Formula & Symmetry & Theory & Remark & E$_{form}$ [eV per atom] & experiment \\
\hline
Al$_3$Ge$_2$ & P4/mbm, no. 127 & MACE-MPA-0 (machine-learned potential) & - & 0.16 & - \\
MgAu6Zn & P4/mmm & LAK & doubtful: it includes the strain energy of another functional's geometry & -0.15 & - \\
BaHgPbSe$_3$ & P$\bar{6}$, no. 174 & PBE & - & -0.56 & - \\
GePb$_7$ & P$\bar{4}$3m, no. 215 & PET-OMat-S (machine-learned potential) & - & 0.29 & - \\
ScTaH$_2$ & Pmmm, no. 47 & PBE & doubtful: it includes the strain energy of another functional's geometry & -0.28 & - \\
CuAgB2C2 & P-3m1 & vdW-DF-cx & doubtful: it includes the strain energy of another functional's geometry & 0.27 & - \\
MnAl3 & Pm-3m & PET-OMat-S (machine-learned potential) & - & -0.18 & MnAl3 (phase not stated): formation enthalpy = -15.3 kcal/mol, or -0.166 eV/atom (298 K) \\
InAlO$_3$ & R$\bar{3}$c, no. 167 & r2SCAN & doubtful: it includes the strain energy of another functional's geometry & -2.53 & - \\